Simulation summary

At the r2SCAN meta-GGA level, cubic ScMnPt2 (No. 225) shows a formation energy of -1.00 eV per atom.
According to r2SCAN meta-GGA, the (11-3) surface of LuNiO3 (Pnma) has an adsorption energy of whole H2 in r2SCAN of -0.19 eV.
At the r²SCAN with spin-orbit coupling level, triclinic RbSbF5 (No. 1) shows a share of Rashba's pattern in the conduction edge's spins in r2SCAN of 0.00 % and a valley splitting of the valence edge in r2SCAN of 0.000 meV.
At the RPBE level, the trigonal SrGa2Ge2 (0001) surface (No. 164) (slab: large) shows an adsorption energy of O by RPBE of 0.024 eV.
According to DFT (PBEsol), cubic ThAu2In (No. 225) has a net magnetic moment of 0.00 μB per atom.
At the r2SCAN meta-GGA level, Ru63Zn (Fmm2) shows a shear modulus of 201 GPa and a Young's modulus of 503 GPa.
According to r²SCAN+rVV10, tetragonal MgGeSb2 (No. 122) has a density of 4.55 g/cm³, an energy above competing phases of 94 meV/atom and a cohesive energy of 2.98 eV/atom.
According to r2SCAN meta-GGA, a dilute Cu impurity in TiN (titanium(III) nitride) has a heat of solution of Cu on Ti's site of 1.72 eV, a heat of solution of Cu on Ti's site at saturation of 1.72 eV, a change of volume by one atom of Cu on Ti's site of 0.4 Å³ and a binding energy of Cu on Ti's site with a vacancy of -0.01 eV.